[WC] MgPb2SnSe4 in C2/m, #12, (010) slab, film thickness 4.2 Å: ionization energy = 4.9 eV
[DFT-PBEsol] WSi4C5 in P3m1, #156, Ge substituting for Si (site 2 of 4), site fraction 1/16: density of states within about 0.4 eV of the Fermi level = 0.202 states/eV per atom
[DFT (LDA)] Ti5C4O in Immm, #71, (010) slab, film thickness 8.5 Å (remark: doubtful: it includes the strain energy of another functional's geometry): surface energy = 2.0 J/m²
[HSEsol+SOC] Ba2MgAl7 in P-4m2, #115, neutral Ba vacancy, periodic cell with 30 atoms: density of states within about 0.4 eV of the Fermi level = 0.290 states/eV per atom
[PBEsol+D3(BJ)] copper aluminum selenide in P4_2/m, #84, (101) slab, film thickness 8.3 Å: ionization energy = 5.7 eV
[DFT-PBEsol] HgSnS in P3m1, (11-20) surface, 3.9 Å film: ionization energy = 5.0 eV
[DFT-PBEsol] Ti8Nb8Mo15Pb in Immm, #71: density of states within about 0.4 eV of the Fermi level = 1.030 states/eV per atom
[DFT-HSE06] YNpSb2 in P4/mmm, #123, (110) slab, film thickness 6.1 Å: density of states within about 0.2 eV of the Fermi level = 0.064 states/eV per atom, spin polarisation near the Fermi level = 63.79 %, largest spin moment on one atom = 3.935 μB
[r²SCAN+SOC] B2 RuAl in Pm-3m, Sb substituting for Al, 25% Sb: density of states within about 0.4 eV of the Fermi level = 0.442 states/eV per atom
[r²SCAN+D3(BJ)] tellurium(VI) oxide, Cl substituting for O in a sheet, site fraction 1/24: substitution energy = 2.0 eV
[DFT-HSE06] HfIr2In in I4/mmm, #139, neutral In-on-Hf antisite, 32-atom host supercell, chemical potentials taken from the elemental phases (remark: doubtful: it includes the strain energy of another functional's geometry): formation energy = 2.5 eV
[DFT-PBEsol] ZrNiGe in P6_3mc, #186, (10-10) slab, film thickness 3.5 Å: calculated band gap = 0.0 eV
[DFT-r2SCAN] Pd2In in Pnma, (010) surface, 10.4 Å film: mean distance to the nearest neighbour = 2.710 Å, distance between the film's outermost nuclei = 8.684 Å, shortest distance between two atoms = 2.684 Å
[SevenNet-0 (machine-learned potential)] Ni9AlGe2 in P4/mmm, #123, neutral Al-on-Ge antisite, 48-atom host supercell, chemical potentials taken from the elemental phases: formation energy = -0.7 eV
[DFT-PBEsol] VCo2Ga3 in P4/mmm, #123, (110) slab, film thickness 7.9 Å: density of states within about 0.2 eV of the Fermi level = 0.815 states/eV per atom
[DFT-PBEsol] tetraboron carbide in Cm, #8, Ge substituting for C (site 1 of 3), site fraction 1/12 (remark: doubtful: the cell isn't fully relaxed): substitution energy = 2.1 eV